DFT results

With rev-vdW-DF2, we obtain for GaB3N2P2 (space group P3m1) a volume of 14.1 Å³ per atom.